Simulation summary

| compound | space group | case | method | remark | result |
|---|---|---|---|---|---|
| Si | - | complex formed by substitutional sulfur and substitutional tellurium, charge +1, spin 1/2, about Cs symmetry, nucleus: Si with 1 S at 2.31 Å and 3 Si at 2.33 to 2.35 Å, with the most spin, mean of 2 alike | DD-PBE0 on HSE06 geometries | probably depends on the cell's size; sensitive to the k-mesh; the isotropic part lacks core polarization | isotropic ²⁹Si hyperfine coupling a -23.2 MHz; axial ²⁹Si hyperfine coupling b (A∥ = a + 2b) -8.46 MHz |
| 2H-MoTe2 | P63/mmc | Er on Mo's site | r2SCAN+rVV10 with HSE06 band edges | a charge may not be stable; this method missed its lab check; 4f levels left out | transition level above valence band (-2/-3) 1.08 eV; transition level below conduction band (-2/-3) 0.11 eV |